At the r²SCAN level, monoclinic Cu3MgS8 (copper magnesium sulfide) in No. 4 shows a net magnetic moment μ of 0.00 Bohr magnetons per atom.
At the r²SCAN+rVV10 level, tetragonal Si9Sb in No. 119 shows a net magnetic moment μ of 0.00 Bohr magnetons per atom.
According to r²SCAN, trigonal Li5Cu2Si2 (lithium copper silicide) in No. 164 has a ΔHf of -0.28 eV atom⁻¹.
According to r²SCAN+rVV10, PbI2 in P-62m has a frequency of the lowest-lying optical mode of -41 cm⁻¹ and a frequency of the highest phonon mode of 120 cm⁻¹.